r2SCAN gives Ca3MgSn12 (P4/mmm) a density of states at the Fermi level with spin-orbit coupling of 0.33 per eV per atom.